ZrLa2BaO6 [P21/c, no. 14], under uniaxial strain of -2% in the [010] direction
functional: GGA-PBEsol
volume per atom: 17 A^3/atom

Fe2Ni [P-3m1]
functional: PET-OMat-S (machine-learned potential)
volume per atom: 11 A^3/atom